* copper (Cu) (space group Fm-3m, No. 225), atomic H_ads on the (100) face, surface: vicinal (9 -1 1), unreconstructed, step direction: [011], terrace width: 11.4 Å, coverage: 1 H per 7.6 Å of step, site: terrace center, Cu neighbors: 1 (terrace): DFT (PBEsol) height above the unrelaxed terrace 1.50 Å, shortest H-Cu distance 1.51 Å
* ruthenium metal (Ru) (space group P63/mmc, No. 194), Ag solute atom at the (0001) surface, stepped (01-19), unreconstructed, step type: A (close-packed, square microfacet), step sequence: alternating A/B, avg. terrace width: 10.5 Å, Ag line density: 1 per 8.1 Å of step, Ag adatom site: terrace fcc hollow: DFT (PBEsol) height above the unrelaxed terrace 2.16 Å, shortest Ag-Ru distance 2.71 Å